Task: estimate the HSE06 hybrid DFT result for an O vacancy near the interface of HfO2/SiO2 on Si(001) (model 2) (depth 0.3 Å into a-HfO2 from the second SiO2–HfO2 interface (interface 3), bonded to 3 Hf) (remark: one site in one model; this method missed its lab check).
Answer: isotropic Hf-177 hyperfine coupling constant of the atom with the largest spin density, charge state +1 220.8 MHz